Simulation summary

LiNbN$_{2}$ (P2$_{1}$/m, No. 11)
functional: r2SCAN
density: 5.05 g/cc
decomposition energy (negative if stable): 35 meV atom⁻¹
cohesive energy E$_{c}$: 5.50 eV/atom

TlBr$_{3}$ (I4$_{1}$32, No. 214)
functional: r2SCAN
density: 4.04 g/cc
decomposition energy (negative if stable): 17 meV atom⁻¹
cohesive energy E$_{c}$: 2.10 eV/atom